First-principles data

HSE06 + Boltzmann transport with a constant mean free path run on HfB12 [Fm-3m], r2SCAN structure (remark: not checked against measurements) finished: transverse Lorentz-force magnetoresistance Δρ/ρ (mean over three axes, B × MFP = 100 T nm) = 0.26 %, transverse Lorentz-force magnetoresistance Δρ/ρ (mean over three axes, B × MFP = 1000 T nm) = 12 %, longitudinal Lorentz-force magnetoresistance Δρ/ρ0 (three-axis mean, B × mean free path = 100 T nm) = 0.13 %, longitudinal Lorentz-force magnetoresistance Δρ/ρ0 (three-axis mean, B × mean free path = 1000 T nm) = 5.4 %
r2SCAN ΔSCF run on IGZO (InGaZnO4) [P2/m, no. 10], H-O pair (H_i–O_i), Ga and Zn ordered in rows, charge +1, on the O site with 1 Ga at 1.94 Å and 3 In at 2.21 to 2.23 Å, atom: Zn with 4 O at 1.91 to 1.99 Å, 3.6 Å from the defect (remark: such values missed their lab check, which had only other elements) finished: Zn 2p XPS chemical shift relative to the defect-free host = 0.59 eV, Zn 2p BE shift due to initial-state effects, relative to the perfect lattice = 0.65 eV, final-state term of the Zn 2p CLS (referenced to the defect-free bulk) = -0.06 eV
r2SCAN-D4//PBE0-D3(BJ) run on the gas-phase reaction ZrCp2Me2 + NH3 → ZrCpMe2(NH2) + CpH (remark: not checked against measurements) finished: enthalpy of reaction at 298 K = 104.5 kJ mol⁻¹
DFT (PBEsol) run on hafnium nitride (HfN) [Fm-3m, no. 225], random distribution of O on the N sublattice, N-site fraction 6%, overall site fraction 2.9/100 finished: typical dNN(O–O) = 4.79 Å, typical distance d(O–N) to the closest N atom = 3.14 Å, typical distance d(O–Hf) to the closest Hf atom = 2.30 Å, typical dNN(N–N) = 3.16 Å, typical distance d(N–Hf) to the closest Hf atom = 2.23 Å, typical dNN(Hf–Hf) = 3.12 Å
r2SCAN meta-GGA run on ruthenium (Ru) [P63/mmc, no. 194], under uniaxial tension along [0001], all other stress components relaxed finished: frequency of the softest non-translational phonon mode in a small supercell under 5% tensile strain (negative values denote imaginary modes) = 2.84 THz
transition-state theory on rev-vdW-DF2//r2SCAN+rVV10 (no better than guessing on published processes) run on bare Ru(0001) against SiOCH (modelled by methylated amorphous SiO2 with 2.8 Si-CH3 and 1.4 OH per nm²), initial uptake of RuO4 after the inhibitor 1,3-dimethylimidazol-2-ylidene (100 Pa; a full layer wherever it stays), precursor partial pressure 10 Pa (remark: this method missed its lab check on sticking probabilities; first steps on ideal surfaces, not a film's selectivity; one patch of a glass that a learned potential made; the slab may have a lower form; this approach missed its lab check on selectivity; uptake on Ru(0001) may be too high; uptake on SiOCH may be too low) finished: log10 of the ratio of the uptake rate on Ru(0001) to that on SiOCH at 150 °C = 13.8, log10 of the ratio of the uptake rate on Ru(0001) to that on SiOCH at 250 °C = 11.9, log10 of the ratio of the uptake rate on Ru(0001) to that on SiOCH at 350 °C = 10.6
HSE06 on r2SCAN+rVV10 geometries run on free-standing HfO2 slab (parent phase: monoclinic P21/c, orientation: (010), cation layers: 2), bare surfaces (remark: this method missed its lab check; it may have no barrier to the lower form; only metastable; the k-mesh can miss a band edge) finished: IE from the bulk valence band edge (two-face mean) = 8.14 eV
r2SCAN meta-GGA run on Cl_O defect in a-In-Ga-Zn-O with a cation ratio of In:Ga:Zn = 1:2:1, on a host O site, original nearest neighbours Ga (1.84 Å), Ga (1.87 Å) and Zn (2.33 Å) (remark: a learned potential made the glass; not checked against measurements; one site in one model) finished: E_CBM - E(+/-) = -0.98 eV
scalar-relativistic Hartree-Fock run on an isolated pair of neutral S and Cr atoms, lowest electronic state found, relative to the separate atoms (remark: not checked against measurements) finished: pair interaction energy at an interatomic distance of 1.8 Å = 1.170 eV, pair interaction energy at an interatomic distance of 2 Å = -0.539 eV
r2SCAN+rVV10//rev-vdW-DF2 run on reaction SiOH* → OH* + Si* on Mo/Si-terminated tetragonal MoSi2(110) (remark: the same calculation in rev-vdW-DF2 missed its lab check; the barrier may be too low, as DFT didn't follow the whole path) finished: energy barrier for the surface reaction from the adsorbed initial state = 0.94 eV
RPBE ΔSCF on r2SCAN+rVV10 geometries run on W(110) (clean surface), surface W atom (bonded to 10 W, and to Mo of the adsorbate; level with the adsorbate-free surface's top heavy atom) beside the adsorbed product of the step MoO2Cl2 → MoO2Cl* + Cl*, coverage 0.88 × 10¹⁴ cm⁻² (remark: its lab check passed, but had no case like this; the product may have lower forms) finished: W 4f7/2 core-level binding energy relative to EF (calibrated against one experimental peak) = 30.92 eV, W 4f7/2 chemical shift referenced to the substrate's own W 4f7/2 line = -0.47 eV
LAK on r2SCAN geometries run on amorphous multicomponent oxide with In, Ga and Zn cations in a mole ratio of 5:1:3, O atom (bonded to 3 In; to 3 In and 1 Ga without the defect; 3.17 Å from the defect) at an O vacancy holding one H (charge +1; as H on metal; the missing O was bonded to 3 In and 1 Zn; nearest metals In at 1.9 Å, In at 2.5 Å, In at 2.5 Å, Zn at 2.6 Å and In at 3.3 Å) (remark: such values missed their lab check; a learned potential made the glass; includes a lasting rearrangement of the glass) finished: C_Q (e²qQ/h) of ¹⁷O = 3.14 MHz
r2SCAN+rVV10 run on wurtzite Al0.75Sc0.25N with 2.08% Hf on the cation sublattice and 2.08% C on the anion sublattice, fully relaxed, single Al35Sc12HfCN47 SQS (remark: this method missed its lab check) finished: electronic dielectric constant in the basal plane = 4.90, electronic contribution-only relative permittivity ε∞,33, 3 ∥ c = 5.18
ωB97M-V/C-PCM//B3LYP-D4 run on rupture of the Si–F bond in Si(OH)2F-F by hydrolysis in aqueous medium with HF as promoter, 3 extra explicit H2O, [etchant] = 1 M, associative alternative to the lowest pathway found (remark: this method missed its lab check) finished: effective activation Gibbs energy at 25 °C (maximum rise above the lowest preceding minimum, reactants included) = 69.6 kJ mol⁻¹
B3LYP-D4/C-PCM with 12 explicit outer waters run on aqueous species Co(C6H4O2)(OH)(H2O)⁻, tetrahedral, quartet, ligand bound by 2 phenolic O; ligand, in any protonation state: catecholate finished: mean bond length from Co to the ligand's phenolic O = 1.998 Å, average Co–OH bond length = 1.931 Å, mean cobalt–oxygen distance for inner-sphere water ligands = 2.037 Å, count of donated hydrogen bonds to outer-sphere water = 3, H-bond count with outer waters (solute as acceptor) = 6
r2SCAN with HSE06 band edges run on trigonal yttrium oxyfluoride, N-on-F substitution (N_F) finished: ZPL position for electron capture by a center of charge -1 = 3.38 eV, lattice reorganization energy λ (e⁻ capture, initial q = -1) = 1.23 eV, average phonon energy for electron capture in charge state -1 = 50 meV, lower-bound Huang-Rhys factor for capture of an electron by the defect with charge -1 = 24.6, classical ΔEb for nonradiative electron capture at charge -1 = 0.95 eV, full width at half maximum of the emission band at 300 K for electron capture at charge -1 = 0.67 eV
HSE06 hybrid DFT run on AlSb [F-43m], Mo on Al's site finished: maximum stable charge state = 1 e
HSE06-D3(BJ)//r2SCAN+rVV10 run on bare monoclinic WO3(001), etch step HF(g) → F (on 1 W) + H (on 1 O) (HF splitting its H-F bond, starting over W and O), 1.08 nm² cell (remark: not checked against measurements) finished: Ea from the adsorbed state = 0.60 eV, saddle-point energy relative to the separated reactants = 0.06 eV, Eb,rev = 0.26 eV
r2SCAN-D4//PBE0-D3(BJ) run on gaseous RuHCl2 finished: energy of the BS doublet above the quartet = 51.3 kJ mol⁻¹
r2SCAN+rVV10 run on clean AlN(10-10) surface with an adsorbed Rh_3 cluster, lowest-energy flat-lying configuration finished: r_min(Rh-Rh) within the cluster = 2.50 Å, shortest distance to a surface N atom = 2.00 Å, total Bader charge of the cluster = -0.87 e, μ_spin(cluster), Hirshfeld = 1.1 Bohr magnetons, energy to detach the cluster from the support with its shape held frozen (positive if bound) = 8.09 eV
scalar-relativistic r2SCAN run on pair of neutral Cu and Ag atoms in vacuum, ΔE = E_pair − ΣE_atom, lowest electronic state identified (remark: not checked against measurements) finished: pair interaction energy at an interatomic distance of 2.2 Å = -1.844 eV
r2SCAN meta-GGA run on Si substituting for Al at the Σ3 (112)[1-10] symmetric tilt grain boundary in L12 Al3Sc, most stable site, one solute atom per 1.64 nm² finished: solute-to-nearest-Sc distance for the Si solute = 2.69 Å, solute-to-nearest-Al distance for the Si solute = 2.70 Å, QTAIM charge of the Si solute = -2.03 e, Voronoi polyhedral volume of the Si solute atom = 16.8 Å^3
ωB97M-V/C-PCM//B3LYP-D4 run on cleavage of the Si–O bond by aqueous F⁻ in the Si(OH)3-OSi(OH)F2 cluster model of SiO2, associative attack at 1 molar etchant, with 3 more water molecules included explicitly (remark: this method missed its lab check) finished: effective activation Gibbs energy at 25 °C (maximum rise above the lowest preceding minimum, reactants included) = 38.4 kJ mol⁻¹, log10 of the reaction rate per bond in 1/s from the Eyring equation at 25 °C with 1 M etchant = 6.1
ωB97M-V//ωB97X-D3(BJ) run on gas-phase dissociation Ga(vinyl)2⁺ → Ga(vinyl)⁺ + C2H3 (remark: not checked against measurements) finished: dissociation energy at 0 K = 3.60 eV